DFT results

bond scission in a free VO(OH) molecule to form VO and OH / B2GP-PLYP-D3(BJ)//ωB97X-D3(BJ) (remark: not checked against measurements) / bond dissociation energy (BDE) at 0 K 4.46 eV
gas-phase dissociation Ga(NHMe) → Ga + NHMe / CCSD(T)//ωB97X-D3(BJ) (remark: not checked against measurements) / bond dissociation energy (BDE) at 0 K 3.39 eV
the gas-phase dissociation InBr3(PMe3) → InBr3 + PMe3 / B2GP-PLYP-D3(BJ)//ωB97X-D3(BJ) (remark: not checked against measurements) / bond dissociation energy (BDE) at 0 K 1.57 eV
the gas-phase dissociation TaF4(SMe) → TaF4 + SMe / B2GP-PLYP-D3(BJ)//ωB97X-D3(BJ) (remark: not checked against measurements) / bond dissociation energy (BDE) at 0 K 3.36 eV
bond scission in a free FeCl(CO)2 molecule to form FeCl(CO) and CO / PBE0-D3(BJ)//ωB97X-D3(BJ) (remark: not checked against measurements; a ground state's spin is unsure) / bond dissociation energy (BDE) at 0 K 0.85 eV
gas-phase dissociation Rh(EtCp)(C2H4) → Rh(EtCp) + C2H4 / PBE0-D3(BJ)//ωB97X-D3(BJ) (remark: not checked against measurements) / bond dissociation energy (BDE) at 0 K 1.95 eV
bond scission in a free Si2H5(NiPr2) molecule to form SiH2(NiPr2) and SiH3, parent molecule: (diisopropylamino)disilane / PBE0-D3(BJ)//ωB97X-D3(BJ) (remark: not checked against measurements) / bond dissociation energy (BDE) at 0 K 3.03 eV
gas-phase dissociation PH2Et → PH2 + C2H5 / r2SCAN-D4//ωB97X-D3(BJ) (remark: not checked against measurements) / bond dissociation energy (BDE) at 0 K 2.64 eV
unimolecular decomposition of RuOF4(g) to RuOF3(g) and F(g) / r2SCAN-D4//ωB97X-D3(BJ) (remark: not checked against measurements) / bond dissociation energy (BDE) at 0 K 3.31 eV
unimolecular decomposition of Ti(O)H2(g) to Ti(O)H(g) and H(g) / ωB97M-V//ωB97X-D3(BJ) (remark: not checked against measurements) / bond dissociation energy (BDE) at 0 K 2.57 eV
bond scission in a free HfCl2(OH)2 molecule to form HfCl2(OH) and OH / PBE0-D3(BJ)//ωB97X-D3(BJ) (remark: not checked against measurements) / bond dissociation energy (BDE) at 0 K 5.58 eV
the gas-phase dissociation SiMe2(NC4H8) → SiMe2 + NC4H8, ligand: pyrrolidino / B2GP-PLYP-D3(BJ)//ωB97X-D3(BJ) (remark: not checked against measurements) / bond dissociation energy (BDE) at 0 K 2.96 eV
gas-phase dissociation SiH3(SiMe3) → SiH3 + SiMe3 / r2SCAN-D4//ωB97X-D3(BJ) (remark: not checked against measurements) / bond dissociation energy (BDE) at 0 K 3.10 eV
unimolecular decomposition of SeBr(NH2)(g) to Se(NH2)(g) and Br(g) / r2SCAN-D4//ωB97X-D3(BJ) (remark: not checked against measurements) / bond dissociation energy (BDE) at 0 K 2.18 eV
gas-phase dissociation NiF(acac) → Ni(acac) + F, acac: acetylacetonato / r2SCAN-D4//ωB97X-D3(BJ) (remark: not checked against measurements) / bond dissociation energy (BDE) at 0 K 4.79 eV
gas-phase dissociation AlMe2(CH2tBu) → AlMe(CH2tBu) + CH3 / r2SCAN-D4//ωB97X-D3(BJ) (remark: not checked against measurements) / bond dissociation energy (BDE) at 0 K 3.23 eV
the gas-phase dissociation CH2FO → HCHO + F, parent molecule: fluoromethoxy radical / ωB97M-V//ωB97X-D3(BJ) (remark: not checked against measurements) / bond dissociation energy (BDE) at 0 K 1.90 eV
bond scission in a free RuH2(CO)3 molecule to form RuH2(CO)2 and CO / r2SCAN-D4//ωB97X-D3(BJ) (remark: not checked against measurements) / bond dissociation energy (BDE) at 0 K 1.79 eV
unimolecular decomposition of CH3CHF(g) to C2H3F(g) and H(g), parent molecule: 1-fluoroethyl radical / PBE0-D3(BJ)//ωB97X-D3(BJ) (remark: not checked against measurements) / bond dissociation energy (BDE) at 0 K 1.65 eV
the gas-phase dissociation MoClBr2 → MoBr2 + Cl / ωB97M-V//ωB97X-D3(BJ) (remark: not checked against measurements) / bond dissociation energy (BDE) at 0 K 3.89 eV
the gas-phase dissociation MoCl2(PMe3)2 → MoCl(PMe3)2 + Cl / PBE0-D3(BJ)//ωB97X-D3(BJ) (remark: not checked against measurements; a ground state's spin is unsure) / bond dissociation energy (BDE) at 0 K 4.61 eV
gas-phase dissociation SiH3(NEt2) → SiH3 + NEt2 / ωB97M-V//ωB97X-D3(BJ) (remark: not checked against measurements) / bond dissociation energy (BDE) at 0 K 3.78 eV
gas-phase dissociation WO2(OEt)2 → WO(OEt)2 + O / r2SCAN-D4//ωB97X-D3(BJ) (remark: not checked against measurements) / bond dissociation energy (BDE) at 0 K 7.28 eV
bond scission in a free SiCl2(CO) molecule to form SiCl2 and CO / PBE0-D3(BJ)//ωB97X-D3(BJ) (remark: not checked against measurements) / bond dissociation energy (BDE) at 0 K 0.11 eV
the gas-phase dissociation BOBr → BBr + O / PBE0-D3(BJ)//ωB97X-D3(BJ) (remark: not checked against measurements) / bond dissociation energy (BDE) at 0 K 8.33 eV
the gas-phase dissociation Ti(MeCp)Br3 → TiBr3 + MeCp / PBE0-D3(BJ)//ωB97X-D3(BJ) (remark: not checked against measurements) / bond dissociation energy (BDE) at 0 K 3.16 eV
gas-phase dissociation Ru(allyl)Br(CO)3 → Ru(allyl)(CO)3 + Br / r2SCAN-D4//ωB97X-D3(BJ) (remark: not checked against measurements) / bond dissociation energy (BDE) at 0 K 2.95 eV
gas-phase dissociation pyrrolidine → NC4H8 + H / ωB97M-V//ωB97X-D3(BJ) (remark: not checked against measurements) / bond dissociation energy (BDE) at 0 K 3.83 eV
the gas-phase dissociation WO2(OH)2 → WO2(OH) + OH / ωB97M-V//ωB97X-D3(BJ) (remark: not checked against measurements) / bond dissociation energy (BDE) at 0 K 5.08 eV
gas-phase dissociation GeHMeCl2 → GeMeCl2 + H / ωB97M-V//ωB97X-D3(BJ) (remark: not checked against measurements) / bond dissociation energy (BDE) at 0 K 3.39 eV
unimolecular decomposition of Ga(O)H(g) to GaH(g) and O(g) / ωB97M-V//ωB97X-D3(BJ) (remark: not checked against measurements) / bond dissociation energy (BDE) at 0 K 4.16 eV
unimolecular decomposition of InOF(g) to InO(g) and F(g) / B2GP-PLYP-D3(BJ)//ωB97X-D3(BJ) (remark: not checked against measurements) / bond dissociation energy (BDE) at 0 K 4.05 eV